First-principles data

Formula  Case  Theory  Remark  Molecular adsorption energy (negative if bound) [eV]
bare Ru(0001)  bis(cyclopentadienyl)cobalt adsorbed on a full inhibitor layer of bis(dimethylamino)dimethylsilane (bound by SiMe2(NMe2)2 → SiC6H17N2* + ½ H2; 1.9 per nm²), less one molecule per cell,, 1.57 nm² cell  optB88-vdW//r²SCAN+rVV10  not checked against measurements  -1.06